DFT results

Formula  System  Method  Remark  min. d(H···N), H-bond with surface O-H as the donor [angstrom]  Largest Si-N bond length change upon adsorption [angstrom]
trisilylamine adsorbed on Ge(100)-(2×1), with one OH and one H on each dimer, and every OH on the same side of the row  coverage 0.78 × 10¹⁴ cm⁻², molecular state  r2SCAN+rVV10  at best metastable, as a reacted form is lower in r2SCAN+rVV10  2.09  0.021